First-principles data

Within GGA-PBEsol, Li7Al (No. 2) is found to have a formation energy of -0.05 eV/atom. Within r²SCAN, Li5AgSe4 (No. 12) is found to have a formation energy of -0.99 eV/atom. Ti4AuTl3 (No. 123) was studied in r2SCAN+SOC, where its formation energy equals -0.09 eV/atom. ordered GaAs0.875Sb0.125 (No. 121) was studied in GGA-PBEsol, where its formation energy equals -0.28 eV/atom. Within DFT-LDA, HfNbZr2Ti4As4 (Amm2) (remark: doubtful: it includes the strain energy of another functional's geometry) is found to have a formation energy of -0.95 eV/atom. Within HSE, Pt3Ni4Cu (No. 139) (remark: doubtful: it includes the strain energy of another functional's geometry) is found to have a formation energy of -0.19 eV/atom. Within AM05, Ca2Ni3CuSnSi (No. 156) is found to have a formation energy of -0.36 eV/atom. AgRu (R-3m) was studied in GGA-PBEsol, where its formation energy equals 0.55 eV/atom. Within r²SCAN, Al7P2AsSb4 (No. 160) is found to have a formation energy of -0.37 eV/atom. SnPtS3Te (No. 156) was studied in RPA@r2SCAN, where its formation energy equals -0.32 eV/atom. Within PET-OMAD-S (machine-learned potential), Sn3Zn3Se5Te (No. 99) is found to have a formation energy of -0.35 eV/atom. Within r²SCAN, ScSi2 (No. 225) is found to have a formation energy of 0.13 eV/atom. Within HSE, TiPtAg2 (No. 11) (remark: doubtful: it includes the strain energy of another functional's geometry) is found to have a formation energy of -0.35 eV/atom. MnCoPtAl (F-43m) was studied in OFR2 (remark: doubtful: it includes the strain energy of another functional's geometry), where its formation energy equals -0.60 eV/atom. V2MoAl (No. 131) was studied in HSE (remark: doubtful: it includes the strain energy of another functional's geometry), where its formation energy equals -0.21 eV/atom. When MgTiO3 (R-3) is measured, the formation enthalpy is -1571.1 kJ/mol (298 K). orthorhombic perovskite MgTiO3 was studied in GGA-PBEsol, where its formation energy equals -3.01 eV/atom. Within r²SCAN, AgVS2 (No. 194) is found to have a formation energy of -0.72 eV/atom. CaBiSeS (R3m) was studied in HSE (remark: doubtful: it includes the strain energy of another functional's geometry), where its formation energy equals -0.96 eV/atom. Within GGA-PBEsol, Mg4CuO5 (No. 87) (remark: doubtful) is found to have a formation energy of -2.30 eV/atom. Within MACE-MPA-0 (machine-learned potential), TaRuAgAl (No. 216) is found to have a formation energy of -0.10 eV/atom. AgCuF3 (No. 221) was studied in SCAN, where its formation energy equals -1.49 eV/atom. Within GGA-PBEsol, AgInGeSe4 (I-4) is found to have a formation energy of -0.33 eV/atom. Within r²SCAN, In2HfZrF10 (No. 8) (remark: doubtful: it includes the strain energy of another functional's geometry) is found to have a formation energy of -3.38 eV/atom. SbGa3N2P2 (P3m1) was studied in GGA-PBEsol, where its formation energy equals -0.04 eV/atom. Within HSE, Ag4Pb (R-3m) is found to have a formation energy of 0.11 eV/atom. Within rev-vdW-DF2, SnGeAs4Te8 (No. 12) is found to have a formation energy of -0.06 eV/atom. Fe3Co3Pd2 (Fmmm) was studied in N12 (remark: doubtful: it includes the strain energy of another functional's geometry), where its formation energy equals 0.06 eV/atom. HfTaSi2C4 (P3m1) was studied in DFT-LDA (remark: doubtful: it includes the strain energy of another functional's geometry), where its formation energy equals -0.04 eV/atom. Within HSE, ZrNbPt12Sb2 (No. 139) is found to have a formation energy of -0.62 eV/atom. Co4ZnAl3 (No. 123) was studied in HSE, where its formation energy equals -0.29 eV/atom. Within SevenNet-l3i5 (machine-learned potential), PdCo4Ag (No. 216) is found to have a formation energy of 0.16 eV/atom. Within DFT-LDA, ZrSn3Se8 (No. 8) (remark: doubtful: it includes the strain energy of another functional's geometry) is found to have a formation energy of -0.58 eV/atom.